Computed values

Formula, Space group, Case, Method, Remark, Result
a-SiO2 with 4.1 OH/nm², -, "reaction O-H* + Si2Cl6 → O-Si(SiCl3)Cl2* + HCl (first ligand exchange; SiCl3 = trichlorosilyl), slab model with a 1.45 nm² lateral cell", RPBE//r2SCAN+rVV10, r2SCAN+rVV10 missed its lab check on barriers; one patch of a glass that a learned potential made, "E_a from the adsorbed state 0.97 eV; transition-state energy relative to the separated reactants 1.44 eV; reverse barrier from the adsorbed products 1.19 eV; overall reaction barrier, maximum energy rise from any state to a subsequent state, including product desorption 1.53 eV"
pristine α-Al2O3(0001), -, "surface O atom (bonded to 3 Al, and to Ga of the adsorbate; level with the adsorbate-free surface's top heavy atom) beside intact adsorbed GaMe3, adsorption density 0.73 nm⁻²", HSE06 ΔSCF on r2SCAN+rVV10 geometries, "its lab check passed, but had no case like this; at best metastable, as a reacted form is lower", oxygen 1s ionisation energy referred to the adsorbate-free surface's vacuum level after calibration against a single measured line 535.96 eV; O 1s binding energy shift relative to the substrate peak 0.73 eV
bare RuAl(110), -, "C atom (bonded to 2 O, and to Ru of the surface) of intact adsorbed CO2, coverage 1.00 per nm²", PBEsol ΔSCF on r2SCAN+rVV10 geometries, not checked against measurements, "C 1s binding energy shift relative to C bonded to 2 O in gas-phase CO2, with the work function of the adsorbate-free surface added -5.56 eV"
SiO2/Si3N4, -, O atom (bonded to 3 Si at 1.69 to 1.75 Å; 4.0 Å from the defect's centre; 0.4 Å into the amorphous SiO2 from the interface) at an O vacancy (charge +2; 2.7 Å into the amorphous SiO2 from the interface) in a stack, HSE06 ΔSCF, atoms' shifts narrowly missed their lab check; one small model of the interface, "O 1s BE shift (reference: mean peak position inside the amorphous SiO2, defect absent) 2.94 eV"
HfO2, Pca21, "F on O's site next to interstitial H, charge 0, at a 3-fold site of O, C1 symmetry", r²SCAN, -, length of the shortest H–Hf bond at the defect center 1.957 Å; F-H bond distance at the defect site 2.038 Å; net spin magnetic moment 0 μB
reaction Ir(CH3C(O)CHC(CH2)O)(acac)* → Ir(acac)* + CH3C(O)CHC(CH2)O* on Si-terminated IrSi(011) (axes b < a < c), -, acac: acetylacetonate, harmonic transition-state theory on optB88-vdW//rev-vdW-DF2, "the same calculation in rev-vdW-DF2 missed its lab check on barriers; the barrier may be too low, as DFT didn't follow the whole path; the barrier may be far too high, as the path may not begin at the reactant's lowest pose", "log10 of the forward rate coefficient in s⁻¹ at 200 °C 5.1; log10 of the forward rate coefficient in s⁻¹ at 300 °C 6.9; log10 of the forward rate coefficient in s⁻¹ at 400 °C 8.1; common logarithm of the rate constant of the back reaction in s⁻¹ per site, at 300 °C and unit coverages 1.9"
InGaZnO4, P2/m, "vacancy of Ga next to interstitial H, with its cations ordered, net spin 1 μB at charge +1 and 0 μB at charge 0", HISS, one charge is never the lowest (negative U), ΔQ (+1/0) 3.13 amu^½ Å; largest atomic displacement between the +1 and 0 charge states 0.16 Å
"fluorinated wurtzite ZnO(10-10), with 11.9 F per nm²", -, "ligand transfer F* + Hacac → acac* + HF, which hands acac to a top Zn atom (originally bonded to 4 F and 1 O), 1.34 nm² cell", rev-vdW-DF2//r2SCAN+rVV10, "not checked against measurements; the surface is metastable, as it has a lower form", "reactant adsorption energy before reaction (negative means binding) -0.94 eV; reaction energy from the separated reactants to the separated products -0.29 eV; reaction energy with products still adsorbed, relative to the separated reactants -0.39 eV; desorption energy of the volatile product 0.10 eV; energy change of reaction at infinite separation of reactants and products, using the lowest-energy form of the surface found -0.48 eV"